First-principles data

Crystal; Space group; System; Theory; Remark; Result
dolomite CaMgC2O6; -; under uniaxial strain of +1.5% in the [0001] direction, other dimensions fixed; DD-RSH-CAM; -; computed Eg^dir 10.67 eV
tetragonal RbBa2SbO; P4/mmm; -; PBEsol; without LO-TO splitting; highest phonon wavenumber at q = 0 (without LO–TO splitting) 284 cm-1
Sr4SnAs; Cmcm; -; PET-OMAD-S (machine-learned potential); -; volume 34.4 Å3/atom
hexagonal Ti2PtPdGa2; P-6m2; -; PBEsol; without LO-TO splitting; highest phonon wavenumber at q = 0 (without LO–TO splitting) 296 cm-1
InCrO2; R-3m; +1.5% biaxial strain in the (11-20) plane; HLE17; -; "density of states within about 0.2 eV of the Fermi energy 0.079 states/eV per atom; largest single-site spin moment (m_max) 3.072 μB"
orthorhombic TiNiGe; Pnma; ε_biax = -1.5% in the (001) plane; PBEsol; -; "elastic strain energy 5.995 meV per atom; average in-plane normal stress (+ tensile, − compressive) -4.824 GPa"
AgMg2BO4; I-42m; -; TASK; -; conduction-band effective mass 0.40 m0
tetragonal KAuH3; I4/mmm; -; PBEsol; -; computed electronic band gap 1.17 eV
orthorhombic Y3Cu2; Cmmm; -; r2SCAN+SOC; -; density of states within about 0.2 eV of the Fermi energy 0.864 states/eV per atom
monoclinic PbBr3; C2/m; -; GW (G₀W₀@HSE06); -; computed Eg^dir 3.895 eV
Sn3MgO4; Amm2; +4.5% shear strain between [010] and [100]; LDA; -; "elastic strain energy 9.200 meV per atom; shear component of the stress tensor 3.878 GPa"
orthorhombic BaAg2HfSe4; I222; -; PET-OMat-S+D3(BJ) (machine-learned potential); -; "Voigt–Reuss–Hill shear modulus 8.46 GPa; E_Hill 23.52 GPa; isotropic Poisson ratio (VRH) 0.390; speed of sound (longitudinal, polycrystalline) 2.700 km s⁻¹; transverse elastic wave velocity in the polycrystal 1.148 km s⁻¹; Debye temperature from elastic constants 128.2 K"